First-principles data

* InAsSe3 (space group Cmc21), native As interstitial: r2SCAN+rVV10 with HSE06 band edges (remark: further charges may be stable) charge-state transition level (3+/+) referenced to the VBM 0.49 eV, charge-state transition level (3+/+) under the CBM 0.73 eV, charge-state transition level (+/−) referenced to the VBM 0.86 eV, charge-state transition level (+/−) under the CBM 0.36 eV
* PbSb2O6-type calcium metaantimonate, native O interstitial: r2SCAN with HSE06 band edges number of unpaired electrons in the +2 charge state 0.00, number of unpaired electrons in the +1 charge state 1, number of unpaired electrons in the 0 charge state 0.00, number of unpaired electrons in the -2 charge state 0.00
* wurtzite aluminum nitride (space group P63mc), Si substitutional on Al paired with a Hf substitutional on Al: DFT-HSE06 (remark: the host may rearrange around Hf_Al–Si_Al(-2)) pair binding energy for Fermi energy at the conduction band edge (energy cost of separating the pair) 1.66 eV
* Ba2Si5N8 (space group Pmn21), K substitutional on Ba, site 2a at 0 0.14 0.37, in the growth that favours it most: r2SCAN with HSE06 band edges (remark: further charges may be stable) ΔEf(q = 0) with the Fermi energy at the VBM 1.21 eV, ΔEf(q = -1) with the Fermi energy at the VBM 2.09 eV
* monoclinic zirconia (space group P21/c), Nb substitutional on Zr paired with a Ge substitutional on Zr: DFT-HSE06 total magnetization for charge state q = +2 1 μB, total magnetization for charge state q = +1 0 μB, total magnetization for charge state q = -1 0 μB, total magnetization for charge state q = -2 1 μB, total magnetization for charge state q = -3 2 μB
* Be2Si2As3P (space group C2), (100) surface, ending in half a plane of As over BeSi: DFT-r2SCAN out-of-plane displacement of outer arsenic atoms (positive away from the slab centre) 0.06 Å
* zirconium disilicide (space group Cmcm), (0 2 1) surface plane, outermost layer Si, subsurface Si and Zr: DFT-r2SCAN out-of-plane displacement of outer silicon atoms (positive away from the slab centre) 0.01 Å
* ScPdGe (space group P-62m), (10-10) surface plane, outermost layer Pd, subsurface Ge and, on the other side, outermost layer ScPdGe, subsurface Pd: DFT-r2SCAN average surface energy 1.64 J/m^2, mean direction-averaged surface stress (tensile positive) 1.5 N/m
* Y2CuGa2 (space group C2/m), (1 0 0) surface plane, outermost layer Cu, subsurface Y: DFT-r2SCAN surface energy 1.46 J/m^2
* La5Nb2O12 (space group C2/m), V(La) migration, ion charge: 3, path: the easiest that leads in all three directions: r2SCAN on a learned potential's paths energy barrier for 3D migration 3.00 eV
* Li4Ca(BO3)2 (space group Pnnm), Ca on the Li site, site 4g at 0.17 0.45 0, in the growth that favours it most: r2SCAN with HSE06 band edges defect formation energy with EF halfway between the VBM and CBM 0.35 eV
* Cs3SbS4·H2O (space group P21/c), (010) surface, ending in half a plane of S over Cs, Cs, H, Cs, HO, 3 S, Sb, Sb, 3 S, HO, Cs, H, Cs, Cs and 2 S, from the bulk band edges: r2SCAN+rVV10 ionisation energy 5.26 eV
* Ba2CaReO6 (space group P-1), (1 1 1) surface plane, outermost layer Ca, subsurface Ba and, on the other side, outermost layer Ba, subsurface 3 O: DFT-r2SCAN average surface energy 1.10 J/m^2, mean direction-averaged surface stress (tensile positive) 1.3 N/m
* Pb6O4(BO3)(NO3) (space group Pmmn), (0 0 1) surface plane, outermost layer 2 O, subsurface N, from the bulk band edges: DFT-HSE06 ionisation energy 6.13 eV
* CoNi8 (space group I4/mmm), (3 0 1) surface plane, outermost layer CoNi8, subsurface CoNi8: DFT-r2SCAN out-of-plane displacement of outer nickel atoms (positive away from the slab centre) -0.02 Å, out-of-plane displacement of outer cobalt atoms (positive away from the slab centre) -0.04 Å
* Sr3GaP3 (space group Cmce), (2 0 1) surface plane, outermost layer Sr, subsurface P, Sr, P, Ga, Sr, P and Sr: r2SCAN+rVV10 out-of-plane displacement of outer strontium atoms (positive away from the slab centre) -0.24 Å